Task: estimate the r²SCAN result for rubidium rhodium phosphide (RbRh2P2) in I4/mmm.
Answer: electrical resistivity due to phonon scattering at room temperature along the least resistive direction 13.86 μΩ-cm, resistivity anisotropy ρ_max/ρ_min 20.67, Ziman resistivity ρe-ph at T = 77 K (r²SCAN) 2.43 μΩ-cm, temperature coefficient of resistivity (TCR) due to electron-phonon scattering at room temperature, calculated with r2SCAN 0.391 % per K, τ_Drude (300 K, r2SCAN) 20.4 fs and ħω_p (r²SCAN) 3.44 eV